Computed values

Calculations on an O atom (bonded to 3 In and 1 Zn at 2.00 to 2.29 Å) in amorphous In-Zn oxide (In:Zn = 5:1) (defect-free, quenched sample 1) with HSE06 on r²SCAN geometries (remark: such values missed their lab check; a learned potential made the glass) yield a quadrupole coupling C_Q of ¹⁷O of -2.43 MHz. With LAK on r²SCAN geometries, we obtain for an O atom (bonded to 4 Ga at 1.95 to 2.08 Å) in amorphous InGaZnO_x (In/Ga/Zn molar ratio 1/4/1) (quenched, defect-free, sample ID 2) (remark: such values missed their lab check; a learned potential made the glass) a quadrupole coupling C_Q of ¹⁷O of 2.35 MHz. With HSE06 on r²SCAN geometries, we obtain for an O atom (bonded to 2 In and 1 Ga at 1.80 to 2.14 Å) in melt-quenched amorphous InGaZnO4 (quench rate 270 K/ps) (quenched, defect-free, sample ID 4) (remark: such values missed their lab check; a learned potential made the glass) a quadrupole coupling C_Q of ¹⁷O of 5.86 MHz. With HSE06 on r²SCAN geometries, we obtain for an O atom (bonded to 3 In and 1 Ga at 2.00 to 2.41 Å) in amorphous InGaZnO_x (In/Ga/Zn molar ratio 10/1/1) (quenched, defect-free, sample ID 2) (remark: such values missed their lab check; a learned potential made the glass) a quadrupole coupling C_Q of ¹⁷O of 2.85 MHz. With r²SCAN, we obtain for an O atom (bonded to 2 In, 1 Ga and 1 Zn; 3.38 Å from the defect) at interstitial H (charge -1; as a hydroxyl; nearest metals Zn at 2.5 Å, Ga at 2.5 Å, Ga at 2.6 Å, Ga at 2.8 Å and Ga at 3.2 Å) in amorphous InGaZnO_x (In/Ga/Zn molar ratio 2/3/1) (remark: such values missed their lab check; a learned potential made the glass; metals trap two of the electrons, and in HSE06 such forms are almost never as stable as charge +1) a quadrupole coupling C_Q of ¹⁷O of -2.40 MHz and a field-gradient asymmetry η of 0.71. Calculations on an O atom (bonded to 2 In and 2 Zn; 2.72 Å from the defect) at an O vacancy (charge +2; the missing O was bonded to 2 In, 1 Ga and 1 Zn; nearest metals Ga at 2.1 Å, Zn at 2.4 Å, In at 2.4 Å, In at 2.6 Å and Ga at 3.2 Å) in amorphous InGaZnO_x (In/Ga/Zn molar ratio 2/1/2) with LAK on r²SCAN geometries (remark: such values missed their lab check; a learned potential made the glass) yield a quadrupole coupling C_Q of ¹⁷O of -2.20 MHz. With HSE06 on r²SCAN geometries, we obtain for an O atom (bonded to 3 In and 1 Zn; 2.51 Å from the defect) at interstitial H (charge -1; as H on metal; nearest metals Zn at 1.6 Å, In at 2.1 Å, In at 2.9 Å, In at 3.0 Å and In at 3.1 Å) in amorphous InGaZnO_x (In/Ga/Zn molar ratio 4/2/3) (remark: such values missed their lab check; a learned potential made the glass; usually not the lowest form at this charge) a quadrupole coupling C_Q of ¹⁷O of -3.82 MHz. Calculations on an O atom (bonded to 1 Ga and 2 Zn; 3.35 Å from the defect) at an O vacancy holding one H (charge +1; as H on metal; the missing O was bonded to 1 In and 3 Zn; nearest metals Zn at 1.7 Å, Zn at 1.9 Å, In at 2.2 Å, Zn at 2.5 Å and Ga at 3.6 Å) in amorphous InGaZnO_x (In/Ga/Zn molar ratio 1/1/4) with r²SCAN (remark: such values missed their lab check; a learned potential made the glass) yield a quadrupole coupling C_Q of ¹⁷O of 4.82 MHz and a field-gradient asymmetry η of 0.35. Calculations on an O atom (neighbours Ga at 1.87 Å (which has 4 O), Zn at 2.12 Å (4 O), Zn at 2.12 Å (4 O), In at 2.39 Å (6 O); 3.96 Å from the defect) at an O vacancy holding one H (charge +1; as H on metal; the missing O was bonded to 2 In and 2 Zn; nearest metals In at 1.9 Å, Zn at 2.5 Å, In at 2.6 Å, Zn at 3.0 Å and Zn at 3.4 Å) in amorphous InGaZnO_x (In/Ga/Zn molar ratio 1/1/2) with r²SCAN (remark: such values missed their lab check; a learned potential made the glass) yield a quadrupole coupling C_Q of ¹⁷O of 3.35 MHz and a field-gradient asymmetry η of 0.25. With r²SCAN, we obtain for an O atom (bonded to 1 In and 3 Zn; 3.97 Å from the defect) at an O vacancy holding one H (charge +1; as H on metal; the missing O was bonded to 2 In and 2 Zn; nearest metals In at 1.9 Å, Zn at 1.9 Å, In at 2.4 Å, Zn at 2.4 Å and Zn at 3.7 Å) in amorphous InGaZnO_x (In/Ga/Zn molar ratio 2/1/3) (remark: such values missed their lab check; a learned potential made the glass) a quadrupole coupling C_Q of ¹⁷O of -1.76 MHz and a field-gradient asymmetry η of 0.81. Calculations on an O atom (bonded to 3 Ga at 1.79 to 2.08 Å) in amorphous InGaZnO_x (In/Ga/Zn molar ratio 2/2/1) (quenched, defect-free, sample ID 4) with r²SCAN with semicore states (remark: such values missed their lab check; a learned potential made the glass) yield a quadrupole coupling C_Q of ¹⁷O of 4.39 MHz. With LAK on r²SCAN geometries, we obtain for an O atom (bonded to 3 In and 1 Ga; 2.91 Å from the defect) (the lower in coupling of 2 such) at an O vacancy holding one H (charge +1; as H on metal; the missing O was bonded to 3 In and 1 Ga; nearest metals In at 2.0 Å, In at 2.2 Å, In at 2.3 Å, Ga at 2.9 Å and In at 3.7 Å) in amorphous ternary oxide containing indium and gallium in a mole ratio of 3 to 1 (remark: such values missed their lab check; a learned potential made the glass) a quadrupole coupling C_Q of ¹⁷O of 2.45 MHz. With LAK on r²SCAN geometries, we obtain for an O atom (bonded to 3 In and 1 Zn; 3.53 Å from the defect) at interstitial H (charge -1; as a hydroxyl; nearest metals In at 2.2 Å, Zn at 2.4 Å, Zn at 2.5 Å, In at 2.5 Å and In at 2.9 Å) in amorphous InGaZnO_x (In/Ga/Zn molar ratio 5/1/6) (remark: such values missed their lab check; a learned potential made the glass; metals trap two of the electrons, and in HSE06 such forms are almost never as stable as charge +1; includes a lasting rearrangement of the glass) a quadrupole coupling C_Q of ¹⁷O of 3.06 MHz. With LAK on r²SCAN geometries, we obtain for an O atom (bonded to 4 Zn; to 1 In and 3 Zn without the defect; 3.52 Å from the defect) at an O vacancy (charge +2; the missing O was bonded to 2 In and 2 Zn; nearest metals In at 2.1 Å, Zn at 2.6 Å, Zn at 2.6 Å, In at 2.7 Å and Zn at 3.2 Å) in amorphous In-Zn oxide (In:Zn = 1:3) (remark: such values missed their lab check; a learned potential made the glass; includes a lasting rearrangement of the glass) a quadrupole coupling C_Q of ¹⁷O of -2.38 MHz. Calculations on an O atom (bonded to 1 In and 3 Zn; 3.03 Å from the defect) at an O vacancy (charge +2; the missing O was bonded to 1 In and 3 Zn; nearest metals Zn at 2.0 Å, Zn at 2.2 Å, In at 2.4 Å, Zn at 2.7 Å and Zn at 3.3 Å) in amorphous In-Zn oxide (In:Zn = 1:2) with LAK on r²SCAN geometries (remark: such values missed their lab check; a learned potential made the glass; includes a lasting rearrangement of the glass) yield a quadrupole coupling C_Q of ¹⁷O of 2.81 MHz. Calculations on an O atom (bonded to 1 In and 3 Zn; 3.96 Å from the defect) at an O vacancy holding one H (charge -1; as H on metal; the missing O was bonded to 2 In and 1 Zn; nearest metals In at 1.9 Å, Zn at 2.1 Å, In at 2.2 Å, In at 3.2 Å and Zn at 3.6 Å) in amorphous ternary oxide containing indium and zinc in a mole ratio of 1 to 1 with LAK on r²SCAN geometries (remark: such values missed their lab check; a learned potential made the glass; the structure isn't a minimum in HSE06; it may ionize in a larger cell; metals trap two of the electrons, and in HSE06 such forms are almost never as stable as charge +1) yield a quadrupole coupling C_Q of ¹⁷O of -1.64 MHz. Calculations on an O atom (bonded to 2 In and 1 Ga; 2.66 Å from the defect) at interstitial H (charge +1; as a hydroxyl; nearest metals In at 2.6 Å, In at 2.6 Å, In at 2.9 Å, In at 3.2 Å and Ga at 3.4 Å) in amorphous ternary oxide containing indium and gallium in a mole ratio of 2 to 1 with LAK on r²SCAN geometries (remark: such values missed their lab check; a learned potential made the glass) yield a quadrupole coupling C_Q of ¹⁷O of 4.18 MHz. With LAK on r²SCAN geometries, we obtain for an O atom (bonded to 1 In, 1 Ga and 1 Zn; 2.44 Å from the defect) at interstitial H (charge +1; as a hydroxyl; nearest metals Zn at 2.3 Å, In at 2.6 Å, In at 2.7 Å, In at 2.7 Å and Zn at 3.0 Å) in amorphous InGaZnO_x (In/Ga/Zn molar ratio 5/1/3) (remark: such values missed their lab check; a learned potential made the glass) a quadrupole coupling C_Q of ¹⁷O of 4.35 MHz. With LAK on r²SCAN geometries, we obtain for an O atom (bonded to 4 Zn; 3.97 Å from the defect) at interstitial H (charge -1; as H on metal; nearest metals Ga at 1.6 Å, Zn at 2.4 Å, Ga at 3.0 Å, Ga at 3.2 Å and Zn at 3.3 Å) in amorphous ternary oxide containing gallium and zinc in a mole ratio of 1 to 1 (remark: such values missed their lab check; a learned potential made the glass; usually not the lowest form at this charge) a quadrupole coupling C_Q of ¹⁷O of -2.61 MHz. With HSE06 on r²SCAN geometries, we obtain for an O atom (bonded to 3 Ga; 2.52 Å from the defect) at an O vacancy (charge +2; the missing O was bonded to 3 Ga; nearest metals Ga at 2.2 Å, Ga at 2.4 Å, Ga at 2.7 Å, Ga at 3.4 Å and Ga at 3.5 Å) in amorphous Ga2O3 (remark: such values missed their lab check; a learned potential made the glass) a quadrupole coupling C_Q of ¹⁷O of 4.94 MHz. With r²SCAN with semicore states, we obtain for an O atom (bonded to 2 In, 1 Ga and 1 Zn at 1.82 to 2.50 Å) in amorphous InGaZnO_x (In/Ga/Zn molar ratio 3/1/2) (quenched, defect-free, sample ID 7) (remark: such values missed their lab check; a learned potential made the glass) a quadrupole coupling C_Q of ¹⁷O of -3.09 MHz. Calculations on an O atom (bonded to 2 In and 2 Zn; 2.76 Å from the defect) at an O vacancy holding one H (charge -1; as H on metal; the missing O was bonded to 2 In and 2 Zn; nearest metals Zn at 1.5 Å, In at 2.1 Å, In at 2.2 Å, Zn at 2.4 Å and In at 3.4 Å) in amorphous InGaZnO_x (In/Ga/Zn molar ratio 2/1/1) with HSE06 on r²SCAN geometries (remark: such values missed their lab check; a learned potential made the glass; it may ionize in a larger cell; metals trap two of the electrons, and in HSE06 such forms are almost never as stable as charge +1) yield a quadrupole coupling C_Q of ¹⁷O of -2.14 MHz. With HSE06 on r²SCAN geometries, we obtain for an O atom (bonded to 2 In and 2 Zn; 3.39 Å from the defect) at an O vacancy holding two H (charge 0; as two H on metals; the missing O was bonded to 2 In and 2 Zn; nearest metals In at 2.1 Å, Zn at 2.2 Å, Zn at 2.3 Å, In at 2.3 Å and Zn at 3.3 Å) in amorphous ternary oxide containing indium and zinc in a mole ratio of 2 to 1 (remark: such values missed their lab check; a learned potential made the glass) a quadrupole coupling C_Q of ¹⁷O of 3.17 MHz. With LAK on r²SCAN geometries, we obtain for an O atom (bonded to 1 In and 2 Ga; 2.96 Å from the defect) at an O vacancy (charge 0; the missing O was bonded to 2 In and 1 Ga; nearest metals In at 1.6 Å, Ga at 1.9 Å, In at 2.0 Å, Ga at 3.2 Å and Ga at 3.2 Å) in amorphous InGaZnO_x (In/Ga/Zn molar ratio 1/3/2) (remark: such values missed their lab check; a learned potential made the glass) a quadrupole coupling C_Q of ¹⁷O of 5.50 MHz.